Task: estimate the HISS result for interstitial H atom in the vicinity of the a-Al₂O₃/a-InGaZnO₄ interface (1.7 Å inside a-InGaZnO₄ from interface 1, coordinated by 1 O (q = +1) or by 1 Ga and 1 In (q = -1)) (remark: one site in one model; shallow levels aren't counted).
Answer: stable charge state across the a-InGaZnO₄ band gap 1 e

Q: What does r²SCAN give for an O vacancy with added F near the interface of amorphous SiO2 on amorphous InGaZnO4 (3.3 Å into the amorphous InGaZnO4 from interface 1) (remark: one site in one model; shallow levels aren't counted)?
A: The stable charge state across the a-InGaZnO₄ band gap is 1 e.

Task: estimate the TASK result for oxygen vacancy (V_O) close to the interface between amorphous HfO₂ and amorphous InGaZnO₄ (a-HfO₂ side, 1.8 Å from interface 2, site with 3 Hf nearest neighbors) (remark: one site in one model; shallow levels aren't counted; the defect moves or rebonds away from this site; a lower structure may be missing).
Answer: stable charge state across the a-InGaZnO₄ band gap 2 e